crystal; symmetry; theory; hole conductivity effective mass (directional harmonic mean) [m₀]
zinc germanium dinitride; R3̄m, No. 166; RPBE; 0.650
MgGeO2; R-3m; TASK; 0.638